DFT results

gaseous TeMe(OtBu)⁻, doublet, anion of: (tert-butoxo)(methyl)tellurium | ωB97X-D3(BJ) | Hirshfeld charge on Te: -0.24 e | Hirshfeld (stockholder) charge of the coordinated methyl group: -0.16 e | Hirshfeld partial charge of the tert-butoxo ligand: -0.60 e | Hirshfeld spin population on the Te atom: 0.67 | Hirshfeld spin population on the methyl ligand: 0.04 | Hirshfeld ρ_spin(OtBu): 0.29